Simulation summary

Within r2SCAN on HSE06 geometries, Cl on O's site next to Mg on Zr's site in monoclinic ZrO2 (P21/c) (charge -2, spin 1/2, on the O site with 3 Zr at a mean 2.09 Å, about C1 symmetry, nucleus: Zr with 7 O at 2.04 to 2.30 Å, 5.63 Å from the atom with the most spin) (remark: hardly checked against measurements for such a metal; much of the isotropic part may be the PAW potential's error; the isotropic part is numerically unsure by about 3 MHz; the orbital term is left out, and may be large; the isotropic part lacks core polarization; in a test radical the isotropic part was over 25% off the all-electron value) is found to have an a_iso(⁹¹Zr) of -5.35 MHz.
A rhodium atom occupying a hafnium lattice site in ordered Hf₀.₅Zr₀.₅O₂ (Pc) (polar orthorhombic phase, Hf and Zr in alternate (001) planes, charge 0, spin 1/2, about C1 symmetry, nucleus: Zr with 7 O at 2.06 to 2.29 Å, 3.62 Å from the atom with the most spin) was studied in DD-PBE0 on HSE06 geometries (remark: hardly checked against measurements for such a metal; the isotropic part is numerically unsure by about 3 MHz; the isotropic part lacks core polarization), where its a_iso(⁹¹Zr) equals -12.9 MHz.
A pair made of an aluminum atom occupying a hafnium lattice site and a zirconium atom occupying a hafnium lattice site in monoclinic HfO₂ (charge 0, spin 1/2, about C1 symmetry, nucleus: Zr with 7 O at 2.05 to 2.42 Å, part of the defect, 4.75 Å from the atom with the most spin) was studied in PBEsol on HSE06 geometries (remark: a lower, rearranged state exists; the isotropic part is numerically unsure by about 3 MHz; the isotropic part lacks core polarization), where its a_iso(⁹¹Zr) equals 1.40 MHz.